We ran RPA, on RPBE's structures on the (112) surface of Ni5AlP (P4/mmm) (sites: 1) and found that its carbon adsorption energy in the random phase approximation is 1.73 eV, its oxygen adsorption energy in the random phase approximation is -0.50 eV and its RPA adsorption energy of C relative to that of O is 2.23 eV.